## Al1 Pt1 S2 (R3̄m, No. 166)
r²SCAN results
mean atomic volume: 17.9 Å³ per atom

## Hf1 N3 Zr2 (P6̄m2, No. 187)
GGA-PBEsol results
lowest optical-branch frequency at the BZ center (negative for an imaginary mode): 71.65 1/cm
phonon-limited in-plane resistivity ρab at 300 K: 30.71 μΩ cm
c-axis resistivity due to electron-phonon scattering at 300 K: 7.917 μΩ cm
electron-phonon mass enhancement parameter λ: 0.351
electron mean free path λ (300 K): 9.270 nm

## Cl5 Na2 Sc1 (P4/mmm, No. 123)
WC results
remark: without LO-TO splitting
maximum zone-center phonon frequency (no LO-TO splitting): 383 1/cm

## Y4CS3 (I4/mmm)
GGA-PBEsol results
DOS within ~0.2 eV of EF: 0.293 states/eV per atom
Voigt–Reuss–Hill shear modulus: 70.18 GPa
Hill Young's modulus EH: 172.3 GPa
C11: 263.6 GPa
C12: 30.00 GPa
C13: 31.22 GPa

## Cd1 Pt2 Sr1 Zn1 (I4̄m2, No. 119)
M06-SX results
calculated band-gap energy: 0.00 eV

## Br5 Cs1 Mg1 Rb2 (Immm, No. 71), (100)-plane biaxial strain: +1.5%
r²SCAN results
lowest optical-branch frequency at the BZ center (negative for an imaginary mode): 37.55 1/cm
mean clamped-ion dielectric constant: 2.623
n∞ (orientational average): 1.620

## As1 B5 N2 P2 (I4̄m2, No. 119), under uniaxial strain of -2% in the [001] direction
TPSS results
calculated band-gap energy: 0.15 eV

## half-Heusler MnCoTe, +3% strain along [111], no Poisson relaxation
GGA-PBEsol results
DOS within ~0.2 eV of EF: 0.442 states/eV per atom
Fermi-surface average of vF: 4.361 10⁵ m/s
spin polarization around the Fermi energy: 99.98 %
maximum local spin moment: 3.499 μB
total energy per atom referenced to zero strain: 8.874 meV per atom
axial stress under uniaxial loading (tensile positive): 5.676 GPa